## monoclinic SnSi5Ge6 [C2, #5], +3% uniaxial deformation along [010]
GFN1-xTB (tight binding) results
remark: doubtful
electron band mass: 0.23 m_e

## trigonal W2SSe3 [P3m1, #156], -1% uniaxial deformation along [1-100]
GFN1-xTB (tight binding) results
remark: doubtful
electron band mass: 0.59 m_e

## demicheleite-(Cl) (BiSCl) [Pnma], at 3 GPa
r2SCAN+D3(BJ) results
electron band mass: 0.82 m_e

## orthorhombic titania [C222_1, #20]
GGA-PBE results
electron band mass: 1.03 m_e
measured: TiO2 (anatase, I41/amd): electron mass 1 m_e (single crystal)

## paraelectric lithium tantalate, at 8 GPa
GGA-PBE results
electron band mass: 0.66 m_e

## tetragonal SnZnO2 [P4mm, #99]
r2SCAN+rVV10 results
remark: doubtful
electron band mass: 0.54 m_e

## trigonal Al2Sc3BN6 [P3m1, #156]
GGA-PBE results
remark: doubtful
electron band mass: 0.74 m_e

## trigonal GaAlCu2O4 [P-3m1, #164]
GGA-PBEsol results
electron band mass: 0.54 m_e

## KBBF (KBe2BO3F2) [R32], -2.25% biaxial strain in the (0001) plane, other dimensions held
r2SCAN meta-GGA results
electron band mass: 0.59 m_e

## rhombohedral manganese(II) titanate [R3c, #161]
GGA-PBEsol results
remark: doubtful
electron band mass: 2.35 m_e

## orthorhombic GeSiO4 [Cmmm, #65], -0.8% uniaxial deformation along [100]
GGA-PBEsol results
electron band mass: 0.35 m_e

## orthorhombic Sn2HfSiO8 [Cmm2, #35], -1.5% uniaxial deformation along [010]
DFT-LDA results
electron band mass: 0.32 m_e